DFT results

* Mo3SiGe5 in C2, no. 5: HSE03 median energy of the optical transitions 2.603 eV
* Al9Y2Sr in R-3m, no. 166, neutral vacancy on the Al sublattice (VAl) (site 1 of 3), relative to the pure elements, supercell of 48 atoms: DFT (PBEsol) formation energy 1.42 eV
* GaAl2P3 in Pm, S substituting for P (site 4 of 6), 1 in 12: r²SCAN+D3(BJ) substitution energy 0.43 eV
* RuSc6Te2 in P31m, no. 157, substitutional Se on the Te site (SeTe), 1-in-6 replacement: r²SCAN+SOC density of states within about 0.4 eV of the Fermi level 0.865 states/eV per atom
* AuN2Te in P-1, no. 2: DFT-LDA (remark: doubtful: it includes the strain energy of another functional's geometry) formation energy 0.06 eV per atom
* Pb3CuHf5 in P63/mcm, no. 193, substitutional In on the Pb site (InPb), 1-in-12 replacement: SG4 (remark: doubtful: it includes the strain energy of another functional's geometry) substitution energy -0.09 eV
* scheelite-type yttrium orthovanadate, neutral vacancy on the vanadium sublattice (v_V), 24 atoms per supercell: r2SCAN meta-GGA mean outward shift of the defect site's first shell of neighbours 0.174 Å, largest shift of a host atom 0.230 Å
* Ni2CaO5 in Cmcm, no. 63, substitutional Cu on the Ni site (CuNi), dopant: Cu, 25%: DFT (PBEsol) (remark: not the ground state) density of states within about 0.4 eV of the Fermi level 0.516 states/eV per atom, spin polarisation near the Fermi level -22.57 %, largest spin moment on one atom 0.844 μB